DFT results

With r2SCAN meta-GGA, we obtain for MgAu2Al (space group P4/mmm) an unscreened intraband plasma energy of 8.50 eV, a lowest bare plasma energy over all polarisations of 8.29 eV, a lowest plasmon energy of 12.52 eV, a plasmonic quality factor −ε_1/ε_2 at 633 nm of 1.2, a solar absorptance α_s (opaque) of 18 % and a luminous transmittance of a 10 nm thick film of 16 %. With r2SCAN meta-GGA, we obtain for Sr3ZnAl3Ge2 (space group P-62m) an unscreened intraband plasma energy of 2.99 eV, a lowest bare plasma energy over all polarisations of 2.85 eV, a lowest plasmon energy of 12.67 eV, a plasmonic quality factor −ε_1/ε_2 at 633 nm of 0.04, a solar absorptance α_s (opaque) of 42 % and a luminous transmittance of a 10 nm thick film of 19 %.